Compound & Symmetry & System & Functional & Remark & Result \\
\hline
an isolated pair of neutral Fe atoms & - & lowest electronic state found, relative to the separate atoms & scalar-relativistic LDA & not checked against measurements & two-body interaction energy at 2 Å separation -3.712 eV \\
bare Mo(110) & - & reaction OctSH → C8H17S* + H* (by C-H scission; OctSH = 1-octanethiol), 1.54 nm² cell & RPBE//r2SCAN+rVV10 & not checked against measurements & ΔE_rxn (separated reactants → adsorbed products) -0.32 eV \\
(101)-oriented alpha-cristobalite SiO2 with 4.9 Q3 Si-OH surface sites per nm² & - & band of the bend of CH bonded to two C (the 4th highest in wavenumber of 7 such; 2 modes per cell) at the reacting site after the step O-H* + SiPh(OMe)3 → O-SiPh(OMe)2* + MeOH, slab model with a cell area of 1.6 nm² & r2SCAN+rVV10 & such values missed their lab check in r2SCAN+rVV10; the product may have lower forms & intensity-weighted band centre (harmonic) 1017 cm-1; harmonic vibrational frequency upon H-to-D isotopic substitution 838 cm-1 \\
non-crystalline In–Ga–Zn oxide with [In]:[Ga]:[Zn] = 1:1:4 & - & O atom (neighbours Ga at 1.87 Å (which has 4 O), Zn at 2.04 Å (4 O), In at 2.18 Å (5 O), Zn at 2.23 Å (5 O)), quenched structure 3, no defects & HSE06 ΔSCF on r2SCAN geometries & not checked against measurements; a learned potential made the glass & ΔEB(O 1s) with respect to the pristine-film O average 0.10 eV \\
PbTa3S6 & P63/mcm & r2SCAN structure & HSE06 + Boltzmann transport with a constant relaxation time & the same calculation in r2SCAN missed its lab check on Hall coefficients for a constant mean free path; so anisotropic that a polycrystal's value can lie far from the mean & normal Hall coefficient at 295 K (low field along a, negative for n-type conduction) 6.85 ×10⁻¹⁰ m³/C; weak-field ordinary Hall constant at 295 K for a c-axis field (positive if hole-like) 14.9 ×10⁻¹⁰ m³/C; ordinary Hall coefficient R0 in the weak-field limit at 295 K, averaged over directions (negative for electron-like carriers) 9.54 ×10⁻¹⁰ m³/C \\
otherwise H-saturated 4H-SiC(11-20) surface & - & band of the Si-H stretch of SiH bonded to three C (the higher in wavenumber of 2 such; 2 modes per cell) at the reacting site before the step SiH4(g) → SiH3* + H* (at two bonded surface atoms (bare Si and bare C)), slab model with a cell area of 1.1 nm² & DFT-PBEsol & - & mean bond length ⟨r⟩ of the stretching bonds 1.500 Å \\
CH3NCH2(a) → CH3NCH(a) + H(a) on the Si-terminated (110) face of Mo3Si & - & - & harmonic transition-state theory on optB88-vdW//rev-vdW-DF2 & the same calculation in rev-vdW-DF2 missed its lab check on barriers & log10(k1/s⁻¹), forward step, T = 200 °C 6.6; log10(k1/s⁻¹), forward step, T = 300 °C 7.9; log10(k1/s⁻¹), forward step, T = 400 °C 8.8; lg(k_rev/s⁻¹) at 300 °C, site-normalised, unit coverages 10.8; log10 γ at 300 °C, γ = reaction probability per gas-surface collision 0.0 \\
self-trapped holes (peroxide, charge state +2) in amorphous In-Zn-O (In:Zn = 1:1) & - & within a few Å of a VBM O site (initial bond lengths: O–Zn 1.90 and 1.92 Å, O–In 2.13 Å), EF = E_CBM, vs. pristine film & DFT-HSE06 & a learned potential made the glass; not checked against measurements, and a related check on crystals missed; one site in one model; includes a lasting rearrangement of the glass & E^f (q = +2) 2.46 eV \\
aqueous conversion of [Zn(C4H4O6)(H2O)5] (octahedral, singlet, ligand bound by 1 carboxyl O, protonated at alcohol O ×2) to [Zn(C4H4O6)(H2O)4] (octahedral, singlet, ligand bound by 2 carboxyl O, protonated at alcohol O ×2) & - & balanced by liquid water; ligand, in any protonation state: L-tartrate & PBE0-D3(BJ)/SMD//B3LYP-D4 with no outer waters & not checked against measurements & standard Gibbs free energy change at 25 °C 4.0 kJ/mol \\
LaYbO3 in its perovskite form & - & space group 62 (Pnma), zero applied stress, pseudo-cubic basis with c ≥ b ≥ a & DFT (LDA) & not checked against measurements & average bond angle at anions shared by neighboring octahedra 141.7 deg; maximum absolute deviation of the lattice angles α, β, γ from 90° 1.8 deg \\
conversion of adsorbed CH2CH and adsorbed oxygen into adsorbed CH2C and adsorbed OH on Ru(10-15) & - & - & RPBE//rev-vdW-DF2 & not checked against measurements & energy change of the surface reaction, each species adsorbed on its own -0.34 eV \\
gas-phase bond fission of SbO2Cl yielding SbOCl + O & - & - & B2GP-PLYP-D3(BJ)//ωB97X-D3(BJ) & not checked against measurements & dissociation energy at 0 K 2.14 eV \\